WMnAl intermetallic (No. 107) by DFT (LDA) → volume 13 Å³ per atom
Sr2BiTaO6 (Fm-3m) by DFT (r2SCAN) → volume 15 Å³ per atom
rubidium gallium germanide RbGaGe (No. 194) by DFT (r2SCAN) → volume 30 Å³ per atom
zirconium niobium boride ZrNbB$_{4}$ (No. 47), superlattice period 1 + 1 by DFT (r2SCAN) → volume 10 Å³ per atom
titanium nitride Ti$_{3}$N (No. 167) by vdW-DF2 → volume 14 Å³ per atom
AuSBr (No. 2) by r2SCAN+D3(BJ) → volume 25 Å³ per atom
Pb$_{2}$Sn$_{2}$SeTe$_{3}$ (No. 160), (0001) biaxial strain, ε = -0.5% by DFT-PBEsol → volume 31 Å³ per atom
Sc$_{4}$HfTiIn$_{6}$ intermetallic (No. 139) by MACE-MPA-0 (machine-learned potential) → volume 22 Å³ per atom